Calculated properties

| Compound | Space group | Functional | Result |
|---|---|---|---|
| thallium silver neptunium sulfide (Tl<sub>2</sub>AgNp<sub>3</sub>S<sub>8</sub>) | Cm, No. 8 | HSE | calculated direct band gap 0.65 eV |
| francium scandium bromide (Fr<sub>2</sub>ScBr<sub>5</sub>) | P4/mmm, No. 123 | HSE | calculated direct band gap 4.13 eV; calculated E<sub>g</sub>^SOC 4.02 eV; calculated SOC-corrected minimum direct gap 4.11 eV |
| BaCaPCl | R3m, No. 160 | HSE | calculated direct band gap 2.16 eV; calculated E<sub>g</sub>^SOC 1.98 eV |
| cesium ytterbium iodide (CsYbI<sub>3</sub>) | Pnma, No. 62 | r2SCAN+rVV10 | calculated direct band gap 1.34 eV; calculated E<sub>g</sub>^SOC 0.77 eV |